Q: What does HSE06 give for CsRb2NbSe3Te (space group Cm, No. 8)?
A: The theoretical direct band gap is 2.626 eV.

Task: estimate the PET-OMAD-S+D3(BJ) (machine-learned potential) result for InGaY2N4 (space group R3m, No. 160) (+3.6% strain along [11-20], no Poisson relaxation).
Answer: strain energy Es 11.57 meV/atom and uniaxial stress (tension positive) 6.428 GPa

Q: What does WC+SOC give for Sr3CaAu (space group Pm-3m)?
A: The density of states within about 0.2 eV of the Fermi energy is 0.818 states/eV per atom.

Q: What does PBEsol give for Ba2AgSbO6 (space group I4/m, No. 87) (remark: doubtful)?
A: The hole conductivity effective mass (directional harmonic mean) is 2.232 mₑ.

Q: What does HSE06 give for Na2Li2CaP2 (space group R-3m, No. 166)?
A: The conduction-band effective mass is 0.43 mₑ.

Task: estimate the LDA result for chalcopyrite CdSiAs2.
Answer: V/N 23.0 Å³/atom

Task: estimate the HSE06 result for cotunnite HfO2 (space group Pnma) (-2% uniaxial strain along [010]).
Answer: theoretical direct band gap 4.729 eV
When unstrained HfO2 (phase not stated) is measured, the smallest direct gap is 5.9 eV.

Task: estimate the HISS result for InGaAs2 (space group Cm) (+1.5% biaxial strain in the (001) plane, other dimensions held).
Answer: theoretical direct band gap 0.910 eV, strain energy Es 5.605 meV/atom and average in-plane stress (tensile positive) 2.311 GPa
In the lab, unstrained Ga0.5In0.5As (alloy, F-43m) shows a band gap of 0.75 eV.